DFT results

Formula; Symmetry; Functional; Remark; Formation energy [eV/atom]
Pt7Ge2Si2; P3m1; GGA-PBE; doubtful: it includes the strain energy of another functional's geometry; -0.3
MgSnN2 (magnesium tin nitride); P3m1; BLYP; -; -0.2
SnCdO2; P4mm; LDA; -; -1.3
ordered Hf0.375Ti0.625N; P4mm; BLYP; doubtful: it includes the strain energy of another functional's geometry; -1.6